Computed values

| Formula | System | Theory | Remark | d_Sn-Cl [angstrom] | Sn–Ta bond length to the surface [angstrom] | z coordinate relative to the highest non-hydrogen atom of the slab without adsorbate [angstrom] |
|---|---|---|---|---|---|---|
| structurally distorted (100)-oriented cubic TaN with a bare surface | Sn atom (in ClSn; bonded to Cl, and to Ta of the surface) of reacted SnCl4 (split into Cl2Sn (on Ta) and 2 × Cl (on Ta)), areal coverage of 0.65 per square nanometer | r2SCAN+rVV10 | the thin slab distorts; the surface is metastable, as it has a lower form; other products may be lower | 2.79 | 2.91 | 2.3 |